| crystal | space group | system | functional | remark | electron affinity [eV] | experiment |
|---|---|---|---|---|---|---|
| Eu2CN2Cl2 | C2/m | (100) surface, 4.7 Å film | DFT-PBEsol | - | 1.90 | - |
| (11-20) trigonal PbGeTeO6 surface | P312, #149 | 10.2 Å film | DFT (LDA) | - | 4.94 | - |
| rhombohedral GaGeSe | R-3m, #166 | 2D sheet, 2 layers | DFT (LDA) | - | 4.49 | - |
| (100) orthorhombic ZnInNO surface | Pca21, #29 | 5.9 Å film | DFT-PBEsol | - | 4.55 | - |
| (110) InP surface | - | 10.4 Å film | HSE12s | - | 3.95 | electron affinity = 4.38 eV (single crystal, (110) face, photoelectric threshold minus gap) |
| (100) orthorhombic HgGeSe surface | Pmn21, #31 | 9.7 Å film | DFT-PBEsol | - | 4.30 | - |
| (010) monoclinic Cd2HgSe2Te surface | Cm, #8 | 6.6 Å film | hybrid DFT (HSE06) | - | 3.92 | - |
| (110) monoclinic La2Si2O7 surface | C2/m, #12 | 17.0 Å film | HISS | - | 0.99 | - |
| Cd2ZnSe3 | Imm2 | (010) surface, 6.3 Å film | hybrid DFT (HSE06) | - | 3.65 | - |
| (010) monoclinic Ga4NP2As surface | Cm, #8 | 9.3 Å film | DFT-PBEsol | - | 4.29 | - |
| SnGeBi4Te8 | - | Sb substitutional on Bi (site 1 of 2) in a sheet, 25% Sb | DFT-PBEsol | - | 4.30 | - |
| (010) monoclinic Sc2V2O7 surface | C2/m, #12 | 4.4 Å film | r2SCAN+SOC | - | 2.67 | - |
| (010) monoclinic Ag2TeS3 surface | Cc, #9 | 11.4 Å film | HISS+SOC | - | 3.24 | - |
| (010) orthorhombic Ag2CrGaF8 surface | Cmmm, #65 | 11.4 Å film | DFT (r2SCAN) | - | 4.30 | - |
| BaScAuS3 | P21/m | (010) surface, 5.9 Å film | hybrid DFT (HSE06) | - | 2.98 | - |
| (11-20) rhombohedral Hg2Zn3SeTe4 surface | R3m, #160 | 8.7 Å film | N12 | - | 3.83 | - |
| (100) tetragonal Cd5S2Se3 surface | I-4m2, #119 | 6.3 Å film | DFT (r2SCAN) | - | 3.99 | - |
| ZrS2Br2 | - | neutral S-on-Br antisite in a sheet, 30-atom cell | DFT-PBEsol | doubtful | 5.78 | - |
| AlOCl | - | neutral Cl vacancy in a sheet, 24-atom cell | DFT (LDA) | doubtful | 4.95 | - |
| orthorhombic Pb2SBr2 | Cmcm, #63 | 2D sheet, 2 layers | r2SCAN+rVV10 | - | 3.22 | - |
| hexagonal SbSeCl | P63mc, #186 | 2D sheet, 3 layers | rVV10 | doubtful | 6.86 | - |
| (100) orthorhombic CsLi2Sb surface | Pmmn, #59 | 4.8 Å film | DFT-PBEsol | - | 1.84 | - |
| CuAsSe2 | Pna21 | (100) surface, 3.8 Å film | HISS | - | 4.27 | - |
| (010) orthorhombic AuGaSe2 surface | Pna21, #33 | 12.8 Å film | DFT (LDA) | - | 4.28 | - |
| FeTi2O5 | Cmcm | (001) surface, 5.0 Å film | DFT (r2SCAN) | - | 3.15 | - |
| (110) orthorhombic HgZnSSe surface | P2221, #17 | 8.1 Å film | HLE17 | - | 5.25 | - |
| (010) monoclinic Be2ZnSe3 surface | Cc, #9 | 16.9 Å film | HSEsol | - | 3.12 | - |
| (100) orthorhombic BaSbO2Cl surface | Cmcm, #63 | 11.6 Å film | EV93 | - | 2.88 | - |
| (110) orthorhombic GaAl2P3 surface | Cmc21, #36 | 7.6 Å film | DFT (r2SCAN) | - | 3.72 | - |
| Ca2VO4 | - | film with its surfaces parallel to the (010) planes, about 14 Å thick (on the ordered crystal's own axes), with Sr for the outermost Ca | DFT-PBEsol | - | 1.16 | - |
| (001) monoclinic YRuO4 surface | P21/c, #14 | 7.2 Å film | hybrid DFT (HSE06) | doubtful | 4.71 | - |
| (001) monoclinic Ga2Al5N7 surface | C2/m, #12 | 12.8 Å film | HSE12s | - | 2.72 | - |